Calculated properties

* C40 HfSn₂, (112̄1)-oriented surface: r²SCAN work function 4.18 eV